With PBEsol ΔSCF on r²SCAN+rVV10 geometries, we obtain for an O atom (bonded to C) of intact adsorbed CO2 on clean NiSi(010) surface (indexed in Pnma with b as the shortest axis) (0.89 nm⁻² coverage) (remark: not checked against measurements; the thin slab distorts; the surface is metastable, as it has a lower form) a core-level O 1s binding-energy shift (relative to O bonded to C in gaseous CO2, after adding the adsorbate-free surface's work function) of -6.03 eV. Calculations on gaseous ZrCpMe2 (name: (cyclopentadienyl)dimethylzirconium) with binary-encounter-Bethe (BEB) theory on Hartree-Fock orbitals with an ωB97M-V threshold (remark: not checked against measurements; Hartree-Fock's electronic state may differ from DFT's) yield an electron-impact ionization rate coefficient (Maxwellian electrons, kT = 2 eV) of 1.5e-15 m³/s, an electron-impact ionization rate coefficient (Maxwellian electrons, kT = 3 eV) of 8.1e-15 m³/s, an electron-impact ionization rate coefficient (Maxwellian electrons, kT = 5 eV) of 4e-14 m³/s and an electron-impact ionization rate coefficient (Maxwellian electrons, kT = 10 eV) of 1.7e-13 m³/s. Calculations on the reaction N-H* + Hf(NMe2)4 → N-Hf(NMe2)3* + HNMe2 (Hf(NMe2)4 = tetrakis(dimethylamido)hafnium) at a full inhibitor layer of acetylacetone (enol) (bound by Hacac + NH2* → C5H7O2* + NH3; 3.4 per nm²), less one molecule per cell, on amorphous Si3N4 with 4.3 NH2 and 4.3 NH per nm² (1.16 nm² cell, gas at 10 Pa) with transition-state theory on ωB97M-V//r²SCAN+rVV10 (remark: not checked against measurements; its edge-sharing tetrahedra may be unusually reactive; one patch of a glass that a learned potential made; the slab has a lower form; with estimated vibrations) yield a Arrhenius activation energy of the reaction from the adsorbed state (250 °C) of 2.14 eV, a log10 of the rate constant of the reaction from the adsorbed state in s⁻¹ (250 °C) of -7.5, a log10 of the reverse rate constant in s⁻¹ (250 °C) of 7.8 and a log10 of the reaction probability per collision (250 °C) of -21.0. With DD-RSH-CAM, we obtain for an interstitial W atom in cubic SrTiO$_{3}$ (Pm$\bar{3}$m) (remark: a lower state may be missing; spin-orbit coupling matters here, and is left out; less sure for a partly filled d or f shell; this method missed its lab check) a transition level above valence band (+3/+1) of 3.50 eV, a transition level below conduction band (+3/+1) of 0.77 eV, a transition level above valence band (+1/0) of 3.93 eV and a transition level below conduction band (+1/0) of 0.34 eV. With RPBE, we obtain for Hg substituting for Al at the Σ7 (321)[-111] symmetric tilt grain boundary in fcc Al (1 Hg atom per 0.30 nm² of GB, loaded normal to the GB at 0 K, lateral dimensions fixed, 52-site bicrystal, minimum width 4.9 Å, GB spacing 14 Å, strain relative to the clean bicrystal length, tension positive) (remark: a rearranged structure's, as it has already given way in part) a normal stress (at 21% strain) of 4.2 GPa. Calculations on an O atom (bonded to 2 In and 1 Zn at 1.90 to 2.09 Å) in low-density non-crystalline InGaZnO$_{4}$ (mass density 4.75 g/cm³) (no defects, quench #8) with r²SCAN with semicore states (remark: such values missed their lab check; a learned potential made the glass) yield a quadrupole coupling C_Q of ¹⁷O of 4.57 MHz. With r²SCAN + a Boltzmann size-effect model, we obtain for delta-AuSn (P63/mmc) ((10-11) top surface, current along [-12-10], single crystal with fully diffuse surfaces) (remark: not checked against measurements; its bulk resistivity comes from a calculation that missed its lab check) a thin-film resistivity at 295 K (5 nm thick) of 21.4 μΩ cm, a thin-film resistivity at 295 K (10 nm thick) of 16.2 μΩ cm and a thin-film resistivity at 295 K (20 nm thick) of 13.5 μΩ cm. With LAK on r²SCAN geometries, we obtain for heavily doped InGaZnO$_{4}$ (R3m) in which 3.1×10²¹ boron atoms per cm³ replace 25% of the indium atoms (crystal with separate Ga and Zn layers, neutral dopants in a periodic supercell, undoped r2SCAN lattice parameters, C$_{s}$ site symmetry, without SOC) (remark: the same calculation in HSE06 missed its lab check; the host is distorted throughout the cell) a calculated change in the band gap on doping (between the host-like band edges) of 0.131 eV.